| Compound | Case | Method | Remark | ω_harm [cm^-1] |
|---|---|---|---|---|
| OH-terminated amorphous SiO₂ (4.1 OH nm⁻²) | band of the scissor of SiH2 bonded to two O (one mode per cell) at the reacting site after the step O-H* + O-SiH3* → (O)2SiH2* + H2 (earlier: SiH3(NiPr2) binds at O-H and loses NiPr2 as HNiPr2), 1.5 nm² cell | DFT (PBEsol) | such values missed their lab check in r2SCAN+rVV10; one small patch, and a learned potential made the glass; the product may have lower forms | 948 |